Computed values

crystal, system, functional, remark, result
hydroxylated w-ZnO(0001) with a bridging OH coverage of 5.6 nm⁻², "surface O atom (bonded to Zn, and to Zr of the adsorbate; accepting an H bond from O; 0.5 Å above the adsorbate-free surface's top heavy atom) beside the adsorbed product of the step O-H* + Zr(NMe2)4 → O-Zr(NMe2)3* + HNMe2, adsorption density 0.92 nm⁻²", r²SCAN ΔSCF on r²SCAN+rVV10 geometries, "its lab check passed, but had no case like this; the slab has an unscreened polarization field; the product may have lower forms", screening component of the substrate-referenced oxygen 1s binding-energy shift 0.08 eV
non-crystalline HfO2 on top of a single MoS2 monolayer, O atom (bonded to 2 Hf at 1.99 to 2.02 Å with an angle of 153°; 1.7 Å from the defect's centre; 2.4 Å into the amorphous HfO2 from the interface) at an O vacancy (charge +2; 2.1 Å into the amorphous HfO2 from the interface) in a stack, PBEsol ΔSCF on HSE06+D3(BJ) geometries, atoms' shifts narrowly missed their lab check; one small model of the interface, "O 1s binding energy shift arising from final-state effects, relative to the average line inside the amorphous HfO2 in the absence of the defect -0.17 eV"
HfO2 on Al2O3 (both amorphous), O atom (bonded to 3 Hf at 2.06 to 2.22 Å; 3.3 Å from the defect's centre; 2.6 Å into the amorphous HfO2 from the interface) at an O vacancy (charge +2; 0.3 Å into the amorphous Al2O3 from the interface) in a stack, PBEsol ΔSCF on HSE06 geometries, atoms' shifts narrowly missed their lab check; one small model of the interface; includes a wider rearrangement of the stack; atoms move off their sites; the defect has rebonded away from its first site, final-state contribution to the O 1s core-level shift relative to the same atom without the defect 0.01 eV
SiO2 on InGaZnO4 (both amorphous), O atom (bonded to 3 Si at 1.76 to 1.81 Å; 4.7 Å from the defect's centre; 5.7 Å into the amorphous SiO2 from the interface) at an O vacancy (charge +2; 3.0 Å into the amorphous SiO2 from the interface) in a stack, PBEsol ΔSCF on HSE06 geometries, atoms' shifts narrowly missed their lab check; one small model of the interface; includes a wider rearrangement of the stack; atoms move off their sites, final-state contribution to the O 1s core-level shift relative to the same atom without the defect -0.33 eV
SiO2/4H-SiC stack with (0001) and (000-1) interfaces, O atom (bonded to 1 H at 0.98 Å and 2 Si at 1.76 Å; 4.2 Å from the defect's centre; 4.3 Å into the amorphous SiO2 from the interface at the Si face (0001) of 4H-SiC) at an O vacancy (charge +2; 3.8 Å into the amorphous SiO2 from the interface at the C face (000-1) of 4H-SiC) in a stack, PBEsol ΔSCF on HSE06 geometries, atoms' shifts narrowly missed their lab check; one small model of the interface; atoms move off their sites, final-state contribution to the O 1s core-level shift relative to the same atom without the defect -0.10 eV
o-Hf0.5Zr0.5O2(100) on a-SiO2, "O atom (bonded to 1 Si at 1.61 Å, 1 Zr at 2.07 Å and 1 Hf at 2.46 Å; 0.5 Å from the defect's centre; 0.1 Å into the orthorhombic Hf0.5Zr0.5O2 from the interface) at an O vacancy (charge +2; 0.3 Å into the orthorhombic Hf0.5Zr0.5O2 from the interface) in a stack", PBEsol ΔSCF on HSE06 geometries, atoms' shifts narrowly missed their lab check; one small model of the interface; the alloy is an ordered stand-in; includes a wider rearrangement of the stack; atoms move off their sites; the defect has rebonded away from its first site, final-state (screening) component of the O 1s binding-energy shift with respect to the mean peak position inside the orthorhombic Hf0.5Zr0.5O2 without the defect 0.69 eV
HfO2 on SiO2 (both amorphous), "O atom (bonded to 1 H at 0.96 Å, 1 Si at 1.67 Å and 1 Hf at 2.23 Å; bonded to the added H; 1.6 Å into the amorphous SiO2 from the interface) at interstitial H (charge +1; 2.1 Å into the amorphous SiO2 from the interface) in a stack", PBEsol ΔSCF on HSE06 geometries, atoms' shifts narrowly missed their lab check; one small model of the interface, final-state contribution to the O 1s core-level shift relative to the same atom without the defect 0.82 eV